Relaxed structures from a DFT study of these cases:
- an O vacancy with added H near the interface of SiO2 on relaxed Si0.5Ge0.5(001)
- an O vacancy near the interface of SiO2 on relaxed Si0.5Ge0.5(001)

They can include metastable forms and reference structures, such as a clean host or a free molecule. Learned potentials proposed many of the starting structures, and made any amorphous part.

A periodic cell (Ge47H5O71Si89, charge +1), relaxed in r2SCAN:
212
Lattice="11.1006 0 0 0 11.1006 0 0.0499 0.6202 30.3851" pbc="T T T"
O 10.459 5.534 0.118
O 10.985 0.374 0.328
O 5.38 9.189 0.412
O 3.545 10.967 0.443
Ge 6.659 1.158 0.523
Ge 1.703 7.322 0.486
Si 4.711 4.786 0.704
Si 6.632 6.306 0.741
Si 0.984 1.488 0.813
Si 9.954 10.287 0.804
Si 9.533 4.45 0.898
Si 5.863 8.304 1.708
Si 2.729 0.324 1.823
Ge 5.643 2.928 1.911
Si 2.864 5.735 1.882
Ge 0.122 8.568 1.922
Si 8.249 0.159 2.046
Ge 10.978 3.038 2.115
Si 8.21 5.647 2.323
Ge 4.248 7.176 3.23
Ge 4.147 1.583 3.289
Si 1.469 4.375 3.309
Ge 9.75 7.172 3.345
Si 6.997 9.734 3.299
Si 1.549 9.891 3.297
Ge 9.608 1.564 3.462
Si 6.951 4.159 3.543
Ge 5.547 11.167 4.64
Ge 0.05 0.112 4.691
Si 2.8 2.978 4.704
Ge 0.046 5.708 4.716
Ge 5.522 5.662 4.731
Si 2.87 8.521 4.695
Si 8.385 8.51 4.763
Si 8.333 2.908 4.924
Ge 1.448 1.544 6.09
Si 4.128 4.315 6.137
Ge 1.478 7.111 6.09
Ge 7.01 7.054 6.1
Si 4.176 9.863 6.113
Si 9.744 9.868 6.128
Ge 6.945 1.439 6.152
Si 9.748 4.333 6.151
Ge 0.05 2.947 7.505
Ge 5.556 2.925 7.502
Si 2.777 5.671 7.507
Si 8.357 5.662 7.519
Ge 0.055 8.502 7.508
Ge 5.597 8.493 7.479
Si 2.802 11.216 7.489
Si 8.36 11.185 7.521
Ge 4.147 1.518 8.902
Ge 9.725 1.517 8.882
Si 1.439 4.303 8.898
Si 6.996 4.277 8.889
Ge 4.167 7.078 8.866
Ge 9.718 7.08 8.895
Si 7 9.832 8.891
Si 1.459 9.858 8.908
Si 2.794 2.943 10.275
Si 8.368 2.915 10.268
Ge 5.567 5.65 10.256
Ge 11.112 5.633 10.279
Si 2.82 8.473 10.279
Si 8.341 8.486 10.273
Ge 0.039 11.215 10.297
Ge 5.589 11.195 10.273
Si 4.151 4.297 11.649
Si 9.698 9.839 11.644
Ge 7.026 1.501 11.671
Ge 1.458 1.552 11.697
Si 9.709 4.263 11.67
Ge 1.449 7.032 11.658
Ge 6.976 7.067 11.654
Si 4.184 9.833 11.661
Ge 5.575 2.943 13.001
Si 8.335 5.639 13.005
Ge 11.088 8.445 12.983
Si 2.85 11.211 13.028
Ge 0.03 2.958 13.109
Si 2.773 5.584 13.081
Ge 5.573 8.47 13.079
Si 8.38 11.183 13.081
Si 1.405 9.836 14.278
Ge 4.262 1.509 14.432
Si 6.978 4.308 14.402
Ge 9.741 6.955 14.397
Ge 4.069 7.081 14.449
Ge 9.719 1.53 14.487
Si 7.027 9.795 14.457
Si 1.444 4.263 14.571
Ge 5.354 5.488 15.739
Si 8.306 2.98 15.794
Si 8.435 8.409 15.772
Si 2.635 8.485 15.753
Ge 0.094 11.171 15.786
Si 2.782 2.763 15.882
Ge 5.716 11.195 15.853
Ge 0.072 5.718 15.962
Ge 3.764 10.195 16.913
Si 2.004 0.767 17.021
H 6.23 6.433 16.953
Si 10.202 9.384 16.983
Si 0.847 7.729 17.11
Si 7.123 1.54 17.188
Si 4.127 4.133 17.27
Ge 9.67 4.277 17.284
Si 7.384 7.352 17.604
H 10.538 3.24 18.013
O 8.377 0.935 18.091
O 3.208 5.058 18.311
H 3.967 9.783 18.364
Si 5.462 2.581 18.46
O 6.593 8.505 18.455
O 9.742 9.819 18.513
O 1.809 0.708 18.678
O 1.085 7.639 18.753
O 4.309 1.493 18.881
Si 8.639 5.75 18.918
Si 8.937 11.033 19.231
O 0.793 5.18 19.489
O 9.803 6.709 19.549
Si 2.855 1.542 19.6
O 2.209 3.007 19.585
Si 2.288 4.593 19.581
O 6.114 3.132 19.833
Si 0.302 6.693 19.814
Si 6.622 9.182 19.935
O 7.616 10.444 19.97
O 7.912 4.993 20.167
O 9.923 0.684 20.286
O 5.137 9.652 20.394
Si 6.596 4.303 20.826
O 5.45 5.433 20.88
O 2.881 5.058 20.997
O 7.128 8.04 20.973
O 3.092 1.081 21.108
O 3.829 7.473 21.085
O 0.637 7.117 21.324
Si 4.088 5.951 21.558
Si 4.299 8.93 21.598
Si 10.391 11.393 21.8
O 9.826 9.892 21.989
O 3.011 9.763 22.051
O 0.879 11.365 22.11
O 6.842 3.595 22.246
Si 2.48 11.276 22.291
Si 6.816 7.981 22.569
O 5.374 8.701 22.809
O 9.717 1.291 22.857
Si 0.495 6.896 22.919
O 6.824 6.452 23.057
O 4.118 5.817 23.164
O 10.992 5.447 23.284
O 7.948 8.735 23.395
Si 9.499 9.124 23.367
O 10.537 7.929 23.526
O 3.038 0.662 23.721
O 1.911 7.102 23.656
Si 6.486 3.095 23.752
O 5.074 2.323 23.858
O 7.57 1.993 24.206
Si 9.181 1.984 24.21
O 9.674 3.493 24.176
Si 3.158 6.36 24.362
Si 10.064 4.99 24.529
Si 7.135 5.923 24.567
O 9.664 10.069 24.62
Si 4.013 1.467 24.738
O 6.526 4.425 24.691
O 8.736 5.89 24.723
O 2.701 5.098 25.24
O 3.929 7.42 25.296
O 3.092 2.523 25.527
O 9.707 1.304 25.581
O 6.5 6.982 25.619
O 4.721 11.594 25.838
O 10.884 5.061 25.909
Si 10.149 10.881 25.884
O 0.656 10.762 26.02
Si 3.142 3.944 26.272
Si 5.166 7.604 26.328
O 5.255 9.17 26.733
O 4.593 4.24 26.91
Si 4.511 10.571 27.097
O 9.478 10.246 27.214
O 2.918 10.333 27.273
Si 1.452 10.955 27.42
O 2.154 3.906 27.523
Si 10.618 5.041 27.495
O 4.941 6.737 27.678
O 1.411 1.42 27.759
O 9.115 5.558 27.82
O 10.817 3.534 28.098
Si 5.148 5.18 28.098
O 6.697 4.741 28.241
O 0.58 6.069 28.171
Si 1.2 2.901 28.326
O 5.025 11.156 28.536
Si 10.168 9.705 28.574
O 0.633 10.165 28.574
O 10.208 8.111 28.759
Si 7.976 5.406 28.955
Si 0.174 7.051 29.396
O 4.408 4.982 29.526
O 7.457 6.805 29.639
H 7.435 2.296 29.676
O 9.344 10.343 29.804
O 1.605 2.892 29.883
O 8.577 4.442 30.133
Si 5.062 11.265 30.176
H 2.787 8.943 30.363

A periodic cell (Ge47H5O71Si89, charge +1), relaxed in r2SCAN:
212
Lattice="11.1006 0 0 0 11.1006 0 0.0499 0.6202 30.3851" pbc="T T T"
O 10.464 5.522 0.116
O 10.974 0.366 0.333
O 5.382 9.191 0.414
O 3.548 10.97 0.441
Ge 6.662 1.157 0.519
Ge 1.701 7.322 0.477
Si 4.708 4.783 0.707
Si 6.625 6.308 0.74
Si 0.979 1.48 0.804
Si 9.947 10.281 0.82
Si 9.527 4.448 0.893
Si 5.867 8.308 1.711
Si 2.731 0.329 1.82
Ge 5.651 2.931 1.912
Si 2.867 5.743 1.881
Ge 0.131 8.569 1.925
Si 8.249 0.167 2.054
Ge 10.983 3.041 2.106
Si 8.213 5.656 2.318
Ge 4.253 7.184 3.232
Ge 4.152 1.591 3.287
Si 1.472 4.381 3.304
Ge 9.756 7.177 3.344
Si 7 9.741 3.303
Si 1.558 9.898 3.298
Ge 9.617 1.573 3.462
Si 6.96 4.168 3.544
Ge 5.555 11.181 4.641
Ge 0.064 0.125 4.692
Si 2.811 2.992 4.701
Ge 0.056 5.719 4.715
Ge 5.536 5.676 4.734
Si 2.883 8.534 4.698
Si 8.399 8.523 4.762
Si 8.348 2.923 4.926
Ge 1.463 1.56 6.09
Si 4.14 4.329 6.138
Ge 1.49 7.123 6.089
Ge 7.028 7.071 6.101
Si 4.19 9.879 6.116
Si 9.758 9.882 6.128
Ge 6.958 1.455 6.151
Si 9.763 4.348 6.153
Ge 5.574 2.944 7.503
Ge 0.073 2.97 7.507
Si 2.794 5.69 7.509
Si 8.379 5.683 7.523
Ge 0.072 8.52 7.507
Ge 5.622 8.519 7.479
Si 2.822 11.239 7.491
Si 8.378 11.205 7.52
Ge 4.167 1.541 8.91
Ge 9.745 1.543 8.877
Si 1.461 4.324 8.907
Si 7.015 4.301 8.889
Ge 4.196 7.099 8.858
Ge 9.745 7.099 8.901
Si 1.48 9.879 8.902
Si 7.021 9.861 8.898
Si 8.395 2.948 10.265
Si 2.823 2.973 10.287
Ge 0.044 5.661 10.296
Ge 5.586 5.672 10.259
Si 2.857 8.501 10.264
Si 8.362 8.506 10.272
Ge 0.067 11.248 10.286
Ge 5.618 11.231 10.288
Si 9.727 9.869 11.623
Ge 1.482 1.578 11.699
Ge 7.044 1.564 11.683
Si 4.179 4.327 11.67
Si 9.729 4.291 11.678
Ge 1.524 7.049 11.653
Ge 6.998 7.087 11.656
Si 4.21 9.857 11.661
Ge 0.065 8.492 12.928
Ge 5.623 3.023 13.048
Si 8.34 5.654 13.019
Si 2.888 11.247 13.027
Ge 0.062 2.993 13.111
Si 2.836 5.627 13.124
Ge 5.572 8.467 13.079
Si 8.416 11.228 13.052
Ge 9.825 6.98 14.312
Si 1.452 9.861 14.271
Ge 4.289 1.56 14.431
Si 7.016 9.852 14.397
Ge 9.739 1.565 14.472
Si 6.974 4.402 14.497
Ge 4.152 7.073 14.538
Si 1.477 4.297 14.58
Si 8.629 8.596 15.549
Ge 0.148 11.228 15.746
Si 8.316 2.991 15.788
Si 2.671 8.503 15.755
Ge 5.731 11.225 15.843
Si 2.839 2.832 15.902
Ge 0.074 5.745 15.959
Ge 5.568 5.722 16.034
H 7.968 7.534 16.611
Ge 3.778 10.233 16.902
Si 2.043 0.826 16.997
Si 10.296 9.438 16.956
Si 0.875 7.741 17.105
Si 7.121 1.559 17.184
Si 4.178 4.216 17.296
Ge 9.689 4.261 17.279
Si 6.947 6.902 17.693
H 10.604 3.24 17.972
O 8.361 0.932 18.092
O 3.192 5.073 18.346
O 6.417 8.258 18.44
H 3.985 9.845 18.359
Si 5.456 2.599 18.464
O 9.788 9.833 18.468
O 1.802 0.721 18.647
O 1.04 7.647 18.756
O 4.287 1.526 18.882
Si 8.602 5.645 18.952
Si 8.907 10.983 19.194
O 0.758 5.188 19.494
O 9.737 6.697 19.488
Si 2.829 1.552 19.592
O 2.16 3.007 19.592
Si 2.253 4.592 19.592
O 6.161 3.065 19.847
Si 0.236 6.694 19.797
O 7.58 10.281 19.808
Si 6.565 9.042 19.871
O 9.835 0.626 20.303
O 7.951 4.911 20.256
O 5.117 9.584 20.366
Si 6.6 4.233 20.86
O 5.432 5.35 20.871
O 2.842 5.033 21.021
O 7.093 7.951 20.953
O 3.055 1.06 21.093
O 3.829 7.42 21.086
O 0.538 7.123 21.315
Si 4.079 5.896 21.561
Si 4.284 8.887 21.586
Si 10.351 11.351 21.806
O 2.999 9.733 22.027
O 9.785 9.854 22.017
O 0.847 11.315 22.082
O 6.823 3.534 22.282
Si 2.45 11.242 22.269
Si 6.792 7.918 22.552
O 5.365 8.669 22.794
O 9.703 1.262 22.869
Si 0.46 6.882 22.913
O 6.779 6.392 23.053
O 4.119 5.768 23.167
O 10.938 5.439 23.271
O 7.937 8.644 23.382
Si 9.471 9.086 23.396
O 1.903 7.045 23.606
O 10.557 7.936 23.582
O 3.001 0.628 23.704
Si 6.467 3.043 23.787
O 5.057 2.268 23.868
O 7.56 1.951 24.247
Si 9.173 1.956 24.225
O 9.652 3.47 24.18
Si 3.141 6.32 24.345
Si 10.029 4.972 24.527
Si 7.094 5.883 24.57
O 9.565 10.044 24.649
Si 3.977 1.423 24.732
O 6.497 4.381 24.715
O 8.696 5.862 24.724
O 2.687 5.064 25.232
O 3.892 7.397 25.279
O 3.066 2.489 25.52
O 9.723 1.283 25.59
O 6.457 6.95 25.612
O 4.681 11.549 25.832
O 10.858 5.054 25.901
Si 10.113 10.847 25.897
O 0.619 10.682 26.021
Si 3.121 3.91 26.267
Si 5.124 7.574 26.32
O 5.213 9.136 26.737
O 4.568 4.196 26.923
Si 4.48 10.542 27.103
O 9.442 10.242 27.241
O 2.887 10.318 27.293
Si 1.413 10.927 27.417
O 2.119 3.88 27.506
Si 10.597 5.039 27.489
O 1.343 1.4 27.714
O 4.893 6.703 27.666
O 9.095 5.561 27.814
O 10.786 3.533 28.096
Si 5.123 5.153 28.098
O 6.679 4.737 28.238
O 0.564 6.066 28.159
Si 1.161 2.878 28.306
O 5.012 11.138 28.532
Si 10.141 9.695 28.594
O 0.605 10.158 28.591
O 10.188 8.1 28.768
Si 7.958 5.406 28.95
Si 0.168 7.045 29.391
O 4.396 4.963 29.534
O 7.44 6.806 29.633
H 7.443 2.293 29.674
O 9.322 10.326 29.83
O 1.591 2.856 29.856
O 8.564 4.448 30.131
Si 5.061 11.263 30.171
H 2.783 8.943 30.349

A periodic cell (Ge47H5O71Si89, net moment 1 μB), relaxed in r2SCAN:
212
Lattice="11.1006 0 0 0 11.1006 0 0.0499 0.6202 30.3851" pbc="T T T"
O 10.444 5.537 0.125
O 10.957 0.362 0.327
O 5.372 9.189 0.414
O 3.538 10.969 0.435
Ge 6.652 1.157 0.524
Ge 1.693 7.322 0.491
Si 4.702 4.785 0.699
Si 6.619 6.308 0.742
Si 0.966 1.477 0.79
Si 9.936 10.274 0.817
Si 9.518 4.448 0.897
Si 5.855 8.305 1.714
Si 2.717 0.328 1.814
Ge 5.635 2.93 1.912
Si 2.861 5.737 1.884
Ge 0.116 8.567 1.933
Si 8.239 0.16 2.054
Ge 10.976 3.037 2.1
Si 8.2 5.649 2.322
Ge 4.244 7.178 3.235
Ge 4.136 1.586 3.287
Si 1.462 4.375 3.305
Si 6.987 9.736 3.305
Si 1.547 9.898 3.299
Ge 9.742 7.17 3.351
Ge 9.609 1.568 3.46
Si 6.945 4.163 3.547
Ge 5.54 11.175 4.645
Ge 0.05 0.12 4.697
Si 2.796 2.985 4.706
Ge 0.044 5.711 4.719
Ge 5.523 5.67 4.74
Si 2.868 8.529 4.699
Si 8.382 8.517 4.768
Si 8.335 2.914 4.924
Ge 1.447 1.554 6.097
Si 4.127 4.324 6.141
Ge 1.475 7.118 6.093
Ge 7.011 7.066 6.111
Si 4.174 9.872 6.12
Si 9.743 9.875 6.132
Ge 6.944 1.449 6.155
Si 9.747 4.339 6.157
Ge 5.558 2.938 7.508
Ge 0.053 2.96 7.516
Si 2.78 5.684 7.513
Si 8.364 5.674 7.527
Ge 0.054 8.512 7.514
Ge 5.599 8.511 7.49
Si 2.804 11.23 7.497
Si 8.361 11.196 7.524
Ge 4.151 1.532 8.913
Ge 9.725 1.53 8.887
Si 1.446 4.318 8.909
Si 7 4.294 8.895
Ge 4.171 7.091 8.874
Ge 9.726 7.089 8.909
Si 1.46 9.87 8.911
Si 7.001 9.852 8.903
Si 8.375 2.936 10.272
Si 2.804 2.963 10.288
Ge 0.031 5.653 10.3
Ge 5.571 5.666 10.267
Si 2.826 8.493 10.283
Si 8.34 8.496 10.278
Ge 0.045 11.232 10.301
Ge 5.599 11.225 10.294
Si 9.697 9.854 11.64
Ge 1.464 1.569 11.704
Ge 7.024 1.552 11.693
Si 4.159 4.318 11.67
Si 9.718 4.28 11.677
Ge 1.484 7.046 11.68
Ge 6.977 7.083 11.669
Si 4.189 9.851 11.668
Ge 5.604 3.014 13.047
Si 8.338 5.645 13.013
Ge 11.104 8.468 12.971
Si 2.863 11.238 13.038
Ge 0.044 2.979 13.118
Si 2.817 5.62 13.124
Ge 5.555 8.477 13.091
Si 8.383 11.208 13.067
Si 1.414 9.852 14.277
Ge 4.273 1.553 14.436
Ge 9.735 6.985 14.381
Si 7.026 9.811 14.433
Ge 9.722 1.541 14.476
Si 6.961 4.405 14.473
Ge 4.138 7.062 14.532
Si 1.461 4.29 14.581
Si 8.433 8.44 15.718
Si 2.64 8.49 15.749
Si 8.308 2.995 15.769
Ge 0.092 11.18 15.773
Ge 5.718 11.208 15.838
Si 2.83 2.83 15.905
Ge 0.048 5.728 15.954
Ge 5.629 5.775 15.995
Ge 3.748 10.229 16.889
Si 2.006 0.822 16.989
Si 10.172 9.386 16.963
Si 0.822 7.744 17.087
Si 7.119 1.561 17.166
Si 4.197 4.253 17.249
Ge 9.661 4.264 17.282
H 10.568 3.228 17.965
Si 6.673 6.852 17.961
O 8.358 0.954 18.093
O 3.192 5.077 18.317
H 3.954 9.837 18.346
Si 5.463 2.625 18.43
O 6.677 8.488 18.352
O 9.781 9.863 18.496
O 1.798 0.74 18.648
O 1.025 7.65 18.738
O 4.286 1.551 18.835
H 5.577 6.351 18.837
Si 8.549 5.679 18.915
Si 8.933 11.04 19.213
O 0.759 5.191 19.478
O 9.722 6.698 19.46
Si 2.843 1.573 19.568
O 2.176 3.027 19.605
Si 2.262 4.614 19.57
O 6.16 3.058 19.832
Si 0.214 6.692 19.767
Si 6.646 9.137 19.84
O 7.628 10.407 19.942
O 7.969 4.896 20.247
O 9.897 0.694 20.296
O 5.156 9.603 20.317
Si 6.637 4.2 20.854
O 7.12 7.991 20.909
O 2.84 5.074 21.002
O 5.443 5.271 20.983
O 3.1 1.076 21.069
O 3.892 7.42 21.066
O 0.525 7.125 21.291
Si 4.328 8.903 21.533
Si 4.092 5.897 21.568
Si 10.397 11.399 21.793
O 3.034 9.741 21.979
O 9.826 9.904 22.006
O 0.891 11.343 22.075
Si 2.496 11.251 22.235
O 6.916 3.47 22.262
Si 6.816 7.95 22.504
O 5.394 8.704 22.76
O 9.759 1.298 22.879
Si 0.451 6.897 22.885
O 6.803 6.429 23.024
O 4.101 5.801 23.181
O 10.935 5.456 23.263
O 7.95 8.686 23.343
Si 9.483 9.121 23.366
O 1.884 7.074 23.601
O 10.547 7.951 23.555
O 3.046 0.623 23.681
Si 6.517 3.031 23.767
O 5.109 2.25 23.852
Si 9.218 1.969 24.24
O 9.685 3.487 24.227
O 7.606 1.957 24.284
Si 3.12 6.355 24.345
Si 10.036 5.004 24.528
Si 7.093 5.899 24.533
O 9.57 10.056 24.641
Si 4.006 1.432 24.708
O 6.505 4.392 24.664
O 8.692 5.879 24.72
O 2.671 5.1 25.242
O 3.869 7.432 25.286
O 3.094 2.521 25.468
O 9.777 1.285 25.598
O 6.439 6.951 25.583
O 4.68 11.57 25.84
O 10.868 5.122 25.9
Si 10.134 10.84 25.889
O 0.638 10.644 26.017
Si 3.129 3.927 26.243
Si 5.121 7.588 26.304
O 5.231 9.15 26.727
O 4.574 4.219 26.904
Si 4.49 10.55 27.1
O 9.456 10.241 27.234
O 2.9 10.308 27.299
Si 1.425 10.914 27.411
O 2.135 3.863 27.488
Si 10.603 5.051 27.484
O 1.347 1.392 27.683
O 4.901 6.722 27.656
O 9.102 5.568 27.82
O 10.79 3.529 28.052
Si 5.126 5.17 28.085
O 6.681 4.749 28.229
O 0.576 6.05 28.187
Si 1.162 2.869 28.277
O 5.018 11.141 28.533
Si 10.149 9.694 28.589
O 0.613 10.162 28.594
O 10.201 8.098 28.754
Si 7.959 5.412 28.949
Si 0.168 7.044 29.402
O 4.396 4.976 29.519
O 7.44 6.81 29.635
H 7.431 2.292 29.676
O 1.57 2.844 29.833
O 9.321 10.316 29.823
O 8.561 4.448 30.127
Si 5.055 11.262 30.173
H 2.774 8.943 30.358

A periodic cell (Ge47H5O71Si89, charge -1), relaxed in r2SCAN:
212
Lattice="11.1006 0 0 0 11.1006 0 0.0499 0.6202 30.3851" pbc="T T T"
O 10.439 5.554 0.127
O 10.969 0.377 0.322
O 5.368 9.193 0.416
O 3.537 10.977 0.428
Ge 6.652 1.16 0.528
Ge 1.697 7.33 0.508
Si 4.705 4.796 0.698
Si 6.623 6.316 0.75
Si 0.973 1.495 0.791
Si 9.945 10.289 0.815
Si 9.52 4.459 0.902
Si 5.852 8.31 1.72
Si 2.718 0.333 1.814
Ge 5.63 2.933 1.911
Si 2.863 5.738 1.891
Ge 0.11 8.574 1.94
Si 8.242 0.161 2.055
Ge 10.973 3.043 2.106
Si 8.199 5.65 2.33
Ge 4.244 7.178 3.243
Ge 4.136 1.585 3.292
Si 1.461 4.377 3.315
Si 6.987 9.737 3.309
Si 1.544 9.903 3.303
Ge 9.739 7.171 3.361
Ge 9.607 1.569 3.466
Si 6.94 4.16 3.549
Ge 0.045 0.116 4.706
Si 2.79 2.978 4.715
Ge 0.04 5.708 4.73
Ge 5.518 5.663 4.747
Si 2.861 8.527 4.704
Ge 5.538 11.172 4.653
Si 8.373 8.511 4.778
Si 8.327 2.909 4.93
Ge 1.441 1.547 6.109
Ge 1.47 7.116 6.105
Ge 7.002 7.055 6.121
Si 4.168 9.864 6.128
Si 9.736 9.868 6.142
Ge 6.939 1.444 6.166
Si 4.12 4.316 6.15
Si 9.739 4.332 6.165
Ge 0.039 2.948 7.526
Ge 5.548 2.927 7.522
Si 2.772 5.675 7.523
Si 8.354 5.662 7.54
Ge 0.044 8.502 7.529
Ge 5.584 8.492 7.501
Si 2.795 11.217 7.509
Si 8.352 11.185 7.537
Ge 4.144 1.513 8.926
Ge 9.716 1.516 8.904
Si 1.434 4.306 8.915
Si 6.991 4.28 8.912
Ge 4.156 7.076 8.896
Ge 9.714 7.075 8.923
Si 6.992 9.829 8.909
Si 1.452 9.858 8.929
Si 2.789 2.945 10.292
Si 8.358 2.912 10.294
Ge 0.018 5.635 10.312
Ge 5.563 5.651 10.286
Si 2.805 8.472 10.312
Si 8.327 8.477 10.296
Ge 0.03 11.212 10.322
Ge 5.586 11.188 10.3
Ge 7.015 1.498 11.701
Ge 1.454 1.553 11.717
Si 4.143 4.294 11.675
Si 9.704 4.266 11.691
Ge 1.45 7.03 11.711
Ge 6.965 7.068 11.696
Si 4.182 9.822 11.693
Si 9.685 9.831 11.664
Ge 5.584 2.959 13.027
Si 8.322 5.622 13.036
Ge 11.054 8.43 13.022
Ge 0.028 2.959 13.128
Si 2.807 5.604 13.13
Ge 5.548 8.457 13.136
Si 2.845 11.211 13.05
Si 8.362 11.163 13.104
Si 1.397 9.823 14.291
Ge 4.259 1.521 14.447
Si 6.921 4.347 14.441
Ge 9.716 1.512 14.487
Ge 9.655 6.989 14.451
Si 7.046 9.754 14.503
Si 1.449 4.274 14.582
Ge 4.15 6.998 14.559
Si 2.641 8.459 15.746
Si 8.297 2.979 15.751
Ge 0.068 11.14 15.799
Si 2.809 2.804 15.906
Ge 0.038 5.722 15.943
Si 8.282 8.305 15.927
Ge 5.713 11.186 15.856
Ge 5.678 5.722 16.01
Ge 3.734 10.203 16.902
Si 1.985 0.798 17
Si 10.108 9.367 16.985
Si 0.805 7.748 17.078
Si 7.121 1.558 17.173
Si 4.192 4.241 17.214
Ge 9.624 4.289 17.258
Si 6.871 7.185 17.724
H 10.506 3.254 17.98
O 8.358 0.968 18.118
O 3.193 5.084 18.283
Si 5.449 2.626 18.411
O 6.843 8.791 18.366
H 3.938 9.796 18.357
H 5.636 6.821 18.525
O 9.775 9.884 18.532
O 1.797 0.755 18.668
O 1.04 7.639 18.727
O 4.299 1.524 18.828
Si 8.502 5.78 18.822
Si 8.964 11.086 19.25
O 9.727 6.71 19.436
Si 2.272 4.634 19.541
O 0.756 5.178 19.46
Si 2.863 1.583 19.566
O 2.223 3.047 19.623
Si 0.212 6.683 19.741
O 6.105 3.091 19.828
Si 6.707 9.281 19.884
O 7.922 4.962 20.143
O 7.695 10.541 20.111
O 9.979 0.749 20.29
O 5.199 9.71 20.362
Si 6.611 4.274 20.784
O 5.44 5.373 20.897
O 7.144 8.071 20.906
O 2.837 5.147 20.965
O 3.893 7.503 21.043
O 3.126 1.105 21.076
O 0.525 7.116 21.27
Si 4.094 5.972 21.511
Si 4.358 8.965 21.536
Si 10.438 11.441 21.791
O 3.056 9.78 22.007
O 9.876 9.942 22.003
O 0.923 11.393 22.114
O 6.888 3.575 22.219
Si 2.525 11.29 22.247
Si 6.839 7.998 22.491
O 5.409 8.729 22.772
O 9.78 1.332 22.879
Si 0.461 6.904 22.859
O 6.837 6.47 23.002
O 4.121 5.847 23.131
O 10.953 5.463 23.263
O 7.972 8.731 23.339
Si 9.511 9.146 23.346
O 10.556 7.957 23.53
O 1.891 7.087 23.584
O 3.077 0.657 23.696
Si 6.514 3.099 23.715
O 5.107 2.319 23.842
O 7.598 2.008 24.21
Si 9.209 2.001 24.223
O 9.693 3.513 24.256
Si 3.141 6.374 24.306
Si 10.05 5.033 24.53
Si 7.115 5.943 24.51
O 6.522 4.439 24.647
O 9.61 10.064 24.632
Si 4.035 1.474 24.709
O 8.712 5.915 24.719
O 2.703 5.111 25.205
O 3.88 7.442 25.268
O 3.11 2.537 25.491
O 9.719 1.302 25.596
O 6.457 6.991 25.564
O 4.727 11.615 25.839
O 10.884 5.16 25.903
Si 10.133 10.87 25.879
O 0.641 10.721 26.007
Si 3.144 3.958 26.235
Si 5.133 7.615 26.28
O 5.235 9.178 26.703
O 4.587 4.253 26.898
Si 4.507 10.582 27.083
O 9.471 10.254 27.225
O 2.912 10.353 27.262
Si 1.438 10.959 27.397
O 2.147 3.906 27.483
Si 10.615 5.08 27.484
O 4.923 6.754 27.64
O 1.375 1.431 27.699
O 9.113 5.592 27.824
O 10.804 3.556 28.048
Si 5.14 5.204 28.078
O 6.692 4.772 28.226
O 0.588 6.071 28.198
Si 1.181 2.91 28.281
O 5.024 11.147 28.531
Si 10.17 9.716 28.579
O 0.633 10.188 28.573
O 10.222 8.121 28.755
Si 7.97 5.43 28.952
Si 0.177 7.062 29.414
O 4.405 5.01 29.509
O 7.448 6.824 29.642
H 7.428 2.293 29.677
O 1.577 2.882 29.841
O 9.34 10.339 29.811
O 8.569 4.458 30.124
Si 5.056 11.267 30.173
H 2.776 8.949 30.369
